Computed values

Cs$_{3}$AgBr$_{4}$ (No. 221) by r2SCAN+D3(BJ) (remark: doubtful: it includes the strain energy of another functional's geometry) -> energy of mixing from AgBr and CsBr in the Fm-3m structure 181.5 meV/atom